A Ba dopant on a Ca site (12-fold site) in tetragonal SrCa$_{8}$Mg$_{4}$ in I4/mmm (with 12.5% barium) was studied in optB88-vdW, where its electronic DOS in a window of about ±0.4 eV centered on the Fermi energy equals 1.076 states/eV per atom.

A Na dopant on a Mo site in WC-type MoC (1 out of 18) was studied in vdW-DF3-opt2, where its electronic DOS in a window of about ±0.4 eV centered on the Fermi energy equals 0.326 states/eV per atom.

A Hg dopant on an Al site in tetragonal La$_{2}$Ni$_{4}$AlP$_{3}$ in P$\bar{4}$m2 (1 out of 4) was studied in optB88-vdW, where its electronic DOS in a window of about ±0.4 eV centered on the Fermi energy equals 0.593 states/eV per atom.

Within r2SCAN, a vanadium dopant on a Nb site (7-fold site) in tetragonal Nb$_{5}$Se$_{4}$ in I4/m (1 out of 15) is found to have an electronic DOS in a window of about ±0.4 eV centered on the Fermi energy of 0.557 states/eV per atom.

Within r2SCAN, rhombohedral Hf$_{3}$Zr$_{4}$VN$_{8}$ in R$\bar{3}$m is found to have an electronic DOS in a window of about ±0.4 eV centered on the Fermi energy of 0.274 states/eV per atom, a spin polarisation in the vicinity of the Fermi level of -6.83 % and a maximum atom-resolved spin moment of 1.900 μ_B.

In substituting for Al in YZn2Al2 in I4/mmm (10% In) was studied in r2SCAN, where its electronic DOS in a window of about ±0.4 eV centered on the Fermi energy equals 0.256 states/eV per atom.

cubic Nb$_{12}$Se$_{3}$S in Fm$\bar{3}$ was studied in PBEsol, where its electronic DOS in a window of about ±0.4 eV centered on the Fermi energy equals 0.556 states/eV per atom and its energy relative to the composition-weighted average of Nb$_{3}$S and Nb$_{3}$Se in their Pm$\bar{3}$n forms equals 3.161 meV per atom.

Within r2SCAN, a neutral La vacancy in La2PtAl3 in R-3m (24-atom cell) is found to have an electronic DOS in a window of about ±0.4 eV centered on the Fermi energy of 0.563 states/eV per atom.